Simulation summary

Crystal & Symmetry & Theory & Result \\
\hline
Ge$_2$TeSe & P2$_1$/m & r2SCAN & formation energy -0.1 eV/atom \\
Sr$_2$ZnN$_2$ & I4/mmm & r2SCAN with the gap of HSE06, with independent particles & highest principal refractive index at 1550 nm 2.76 \\